Simulation summary

Lu4Ti3O12 (#148) was studied in DFT-PBE, where its lowest optical phonon at the zone centre (negative if imaginary) equals 45.45 cm⁻¹.